* clean Cu(111), HfCl4 adsorbed on a full inhibitor layer of octylphosphonic acid (bound by OctPO3H2 → PC8H18O3* + ½ H2; 5.4 per nm²), less one molecule per cell,, lateral cell area 1.48 nm², under 10 Pa of gas: transition-state theory on rev-vdW-DF2//r²SCAN+rVV10 (remark: not checked against measurements; the reference layer relaxed to a lower form; with estimated vibrations) log10 of the equilibrium fractional coverage by the intact molecule at 250 °C, ignoring reactions -10.6
* clean W(110), bis(cyclopentadienyl)dihydridomolybdenum adsorbed on a full inhibitor layer of aniline (bound by aniline → C6H6N* + ½ H2; 2.7 per nm²), less one molecule per cell,, lateral cell area 1.48 nm², under 10 Pa of gas: transition-state theory on optB88-vdW//r²SCAN+rVV10 (remark: not checked against measurements; with estimated vibrations) log10 of the equilibrium fractional coverage by the intact molecule at 250 °C, ignoring reactions 0.0
* amorphous Al$_2$O$_3$ with 7.2×10¹⁴ OH/cm², MoO2Cl2 adsorbed on a full inhibitor layer of trimethoxy(phenyl)silane (bound by SiPh(OMe)3 + H* → SiC8H11O2* + CH4O; 1.8 per nm²), lateral cell area 1.11 nm², under 10 Pa of gas: transition-state theory on ωB97M-V//r²SCAN+rVV10 (remark: not checked against measurements; one patch of a glass that a learned potential made; the slab has a lower form; with estimated vibrations) log10 of the equilibrium fractional coverage by the intact molecule at 400 °C, ignoring reactions -8.1
* amorphous HfO$_2$ with 6.7×10¹⁴ OH/cm², HfCl4 adsorbed on a full inhibitor layer of acetylacetone (enol) (bound by Hacac + OH* → C5H7O2* + H2O; 3.3 per nm²), lateral cell area 1.19 nm², under 10 Pa of gas: transition-state theory on ωB97M-V//r²SCAN+rVV10 (remark: not checked against measurements; one patch of a glass that a learned potential made; the adsorbed precursor has a lower state, perhaps behind a barrier; with estimated vibrations) log10 of the equilibrium fractional coverage by the intact molecule at 250 °C, ignoring reactions -7.0
* bare Rh(111), HfCl4 adsorbed on a full inhibitor layer of (dimethylamino)trimethylsilane (bound by SiMe3(NMe2) → SiC5H14N* + ½ H2; 2.0 per nm²), 0.99 nm² cell, gas at 10 Pa: transition-state theory on optB88-vdW//r²SCAN+rVV10 (remark: not checked against measurements; it binds more strongly between the inhibitors; its electronic state is in doubt; r2SCAN+rVV10's magnetism here may be an artefact; with estimated vibrations) log10 of the equilibrium fractional coverage by the intact molecule at 250 °C, ignoring reactions -5.2
* silicon (100) surface, 2×1 dimer reconstruction, with one chlorine atom on each dimer atom, tricarbonyl(trimethylenemethane)ruthenium adsorbed, lateral cell area 1.18 nm², under 10 Pa of gas: transition-state theory on r²SCAN+rVV10 (remark: not checked against measurements) log10 of the equilibrium fractional coverage by the intact molecule at 250 °C, ignoring reactions -10.0
* bare Ru(0001), bis(ethylcyclopentadienyl)ruthenium adsorbed on a full inhibitor layer of p-toluidine (bound by toluidine → C7H8N* + ½ H2; 1.9 per nm²), 1.57 nm² cell, gas at 10 Pa: transition-state theory on r²SCAN+rVV10 (remark: not checked against measurements; with estimated vibrations) log10 of the equilibrium fractional coverage by the intact molecule at 250 °C, ignoring reactions -6.7
* β-Si$_3$N$_4$(0001) terminated with 6.0 Cl/nm² and 6.0 NH/nm², (cyclopentadienyl)tris(dimethylamido)hafnium adsorbed, lateral cell area 1.50 nm², under 10 Pa of gas: transition-state theory on HSE06-D3(BJ)//r²SCAN+rVV10 (remark: not checked against measurements) log10 of the equilibrium fractional coverage by the intact molecule at 250 °C, ignoring reactions -9.0
* amorphous SiO$_2$ with 4.1×10¹⁴ OH/cm², H2O adsorbed on a full inhibitor layer of butyltrihydroxysilane (bound by Si(nBu)(OH)3 + H* → SiC4H11O2* + H2O; 2.8 per nm²), lateral cell area 1.45 nm², under 10 Pa of gas: transition-state theory on rev-vdW-DF2//r²SCAN+rVV10 (remark: r2SCAN+rVV10 missed its lab check on layers' densities and losses; one patch of a glass that a learned potential made; the slab has a lower form) log10 of the equilibrium fractional coverage by the intact molecule at 250 °C, ignoring reactions -5.0
* CoSi$_2$(111) terminating in a Si-Co-Si sandwich layer, without adsorbates, tetrakis(dimethylamido)hafnium adsorbed on a full inhibitor layer of butanethiol (bound by BuSH → C4H9S* + H*; 3.6 per nm²), lateral cell area 1.10 nm², under 10 Pa of gas: transition-state theory on optB88-vdW//r²SCAN+rVV10 (remark: not checked against measurements; with estimated vibrations) log10 of the equilibrium fractional coverage by the intact molecule at 250 °C, ignoring reactions -5.3
* clean TiN (100) facet, MoO2Cl2 adsorbed on a full inhibitor layer of 2,2,6,6-tetramethyl-3,5-heptanedione (enol) (bound by Hthd → C11H19O2* + ½ H2; 1.7 per nm²), lateral cell area 1.78 nm², under 10 Pa of gas: transition-state theory on r²SCAN+rVV10 (remark: not checked against measurements; it binds more strongly between the inhibitors; its electronic state is in doubt; the adsorbed precursor is ionized, so this holds only at about one per cell; with estimated vibrations) log10 of the equilibrium fractional coverage by the intact molecule at 400 °C, ignoring reactions -1.9
* molybdenum (110) surface with an ordered (2×1) oxygen adlayer in three-fold hollows at half-monolayer coverage, tetrakis(dimethylamido)hafnium adsorbed on a full inhibitor layer of aniline (bound by aniline → C6H6N* + ½ H2; 3.9 per nm²), lateral cell area 1.82 nm², under 10 Pa of gas: transition-state theory on optB88-vdW//r²SCAN+rVV10 (remark: not checked against measurements; with estimated vibrations) log10 of the equilibrium fractional coverage by the intact molecule at 250 °C, ignoring reactions -6.7
* Co native oxide surface model: wurtzite CoO(0001), 5.7 OH/nm², all bridging, tetrakis(dimethylamido)hafnium adsorbed on a full inhibitor layer of bis(dimethylamino)dimethylsilane (bound by SiMe2(NMe2)2 + H* → SiC4H12N* + C2H7N; 2.8 per nm²), less one molecule per cell,, lateral cell area 1.40 nm², under 10 Pa of gas: transition-state theory on rev-vdW-DF2//r²SCAN+rVV10 (remark: not checked against measurements; this method nearly closes the oxide's gap; with estimated vibrations) log10 of the equilibrium fractional coverage by the intact molecule at 250 °C, ignoring reactions -9.3
* clean Co(0001), tricarbonyl(trimethylenemethane)ruthenium adsorbed on a full inhibitor layer of butanal (bound by butanal → C4H7O* + ½ H2; 6.1 per nm²), less one molecule per cell,, lateral cell area 1.47 nm², under 10 Pa of gas: transition-state theory on rev-vdW-DF2//r²SCAN+rVV10 (remark: not checked against measurements; the reference layer relaxed to a lower form; with estimated vibrations) log10 of the equilibrium fractional coverage by the intact molecule at 250 °C, ignoring reactions -11.4
* amorphous Ta$_2$O$_5$ with 4.7×10¹⁴ OH/cm², H2 adsorbed on a full inhibitor layer of ethanol (bound by EtOH + OH* → C2H5O* + H2O; 4.7 per nm²), lateral cell area 1.27 nm², under 10 Pa of gas: transition-state theory on HSE06-D3(BJ)//r²SCAN+rVV10 (remark: r2SCAN+rVV10 missed its lab check on layers' densities and losses; one patch of a glass that a learned potential made; the slab has a lower form) log10 of the equilibrium fractional coverage by the intact molecule at 250 °C, ignoring reactions -7.4
* Si$_{0.5}$Ge$_{0.5}$(100) carrying OH on the Si and H on the Ge of each dimer, alternately on either side of the row, HfCl4 adsorbed on a full inhibitor layer of (dimethylamino)trimethylsilane (bound by SiMe3(NMe2) + H* → SiC3H9* + C2H7N; 3.3 per nm²), lateral cell area 1.22 nm², under 10 Pa of gas: transition-state theory on optB88-vdW//r²SCAN+rVV10 (remark: not checked against measurements; one random arrangement of the alloy; with estimated vibrations) log10 of the equilibrium fractional coverage by the intact molecule at 250 °C, ignoring reactions -8.9